Simulation summary

1. Rb3GdI6 in No. 5, 155Gd Mössbauer parameters: r2SCAN+rVV10 isomer shift against a source in SmPd3 (Gd) 0.54 mm/s, quadrupole coupling (Gd) 0.68 mm/s, field gradient Vzz (Gd) 1.54 ×10²¹ V/m², field gradient's asymmetry (Gd) 0.99
2. GdCoIn5 in P4/mmm, 155Gd Mössbauer spectrum: r²SCAN isomer shift against a source in SmPd3 (Gd) 0.64 mm/s, quadrupole coupling (Gd) 0.36 mm/s, field gradient Vzz (Gd) 0.81 ×10²¹ V/m², field gradient's asymmetry (Gd) 0.68
3. Gd3SiI3 in No. 214, 155Gd Mössbauer parameters: r2SCAN+rVV10 isomer shift against a source in SmPd3 (Gd) 0.55 mm/s
4. GdH2Cl in No. 166, 155Gd Mössbauer parameters: r2SCAN+rVV10 isomer shift against a source in SmPd3 (Gd) 0.56 mm/s, quadrupole coupling (Gd) 3.56 mm/s, field gradient Vzz (Gd) 8.10 ×10²¹ V/m², field gradient's asymmetry (Gd) 0.01
5. RbGdZnSe3 in No. 63, 155Gd Mössbauer parameters: r2SCAN+rVV10 isomer shift against a source in SmPd3 (Gd) 0.52 mm/s, quadrupole coupling (Gd) 2.87 mm/s, field gradient Vzz (Gd) 6.53 ×10²¹ V/m², field gradient's asymmetry (Gd) 0.23
6. Gd3CuSnS7 in No. 173, 155Gd Mössbauer parameters: r²SCAN isomer shift against a source in SmPd3 (Gd) 0.59 mm/s, quadrupole coupling (Gd) -4.61 mm/s, field gradient Vzz (Gd) -10.5 ×10²¹ V/m², field gradient's asymmetry (Gd) 0.36
7. SrGdAgS3 in No. 12, 155Gd Mössbauer parameters: r²SCAN isomer shift against a source in SmPd3 (Gd) 0.52 mm/s, quadrupole coupling (Gd) 0.76 mm/s, field gradient Vzz (Gd) 1.72 ×10²¹ V/m², field gradient's asymmetry (Gd) 0.82
8. LiGdOS in No. 129, 155Gd Mössbauer parameters: r²SCAN isomer shift against a source in SmPd3 (Gd) 0.51 mm/s, quadrupole coupling (Gd) 6.15 mm/s, field gradient Vzz (Gd) 14.0 ×10²¹ V/m², field gradient's asymmetry (Gd) 0.00
9. GdFe2Si2 in No. 139, 155Gd Mössbauer parameters: r²SCAN isomer shift against a source in SmPd3 (Gd) 0.50 mm/s, quadrupole coupling (Gd) -1.24 mm/s, field gradient Vzz (Gd) -2.81 ×10²¹ V/m², field gradient's asymmetry (Gd) 0.00
10. GdCrVO6 in Cc, 155Gd Mössbauer spectrum: r²SCAN isomer shift against a source in SmPd3 (Gd) 0.53 mm/s, quadrupole coupling (Gd) 3.49 mm/s, field gradient Vzz (Gd) 7.92 ×10²¹ V/m², field gradient's asymmetry (Gd) 0.97
11. Gd3Pt5 in No. 189, 155Gd Mössbauer parameters: r²SCAN isomer shift against a source in SmPd3 (Gd) 0.23 mm/s, quadrupole coupling (Gd) -6.43 mm/s, field gradient Vzz (Gd) -14.6 ×10²¹ V/m², field gradient's asymmetry (Gd) 0.38
12. LiBaGdO3 in No. 63, 155Gd Mössbauer parameters: r²SCAN isomer shift against a source in SmPd3 (Gd) 0.46 mm/s, quadrupole coupling (Gd) 5.85 mm/s, field gradient Vzz (Gd) 13.3 ×10²¹ V/m², field gradient's asymmetry (Gd) 0.36
13. LaGdZn6Si3 in P-6, 155Gd Mössbauer spectrum: r²SCAN isomer shift against a source in SmPd3 (Gd) 0.64 mm/s, quadrupole coupling (Gd) -1.54 mm/s, field gradient Vzz (Gd) -3.50 ×10²¹ V/m², field gradient's asymmetry (Gd) 0.00
14. GdNiAl4 in Cmcm, 155Gd Mössbauer spectrum: r²SCAN isomer shift against a source in SmPd3 (Gd) 0.50 mm/s, quadrupole coupling (Gd) 4.44 mm/s, field gradient Vzz (Gd) 10.1 ×10²¹ V/m², field gradient's asymmetry (Gd) 0.23
15. GdO(IO3) in No. 29, 155Gd Mössbauer parameters: r2SCAN+rVV10 isomer shift against a source in SmPd3 (Gd) 0.54 mm/s, quadrupole coupling (Gd) 7.36 mm/s, field gradient Vzz (Gd) 16.7 ×10²¹ V/m², field gradient's asymmetry (Gd) 0.30
16. La2GdMg3Rh2Pt in No. 38, 155Gd Mössbauer parameters: r²SCAN isomer shift against a source in SmPd3 (Gd) 0.17 mm/s, quadrupole coupling (Gd) -1.53 mm/s, field gradient Vzz (Gd) -3.48 ×10²¹ V/m², field gradient's asymmetry (Gd) 0.09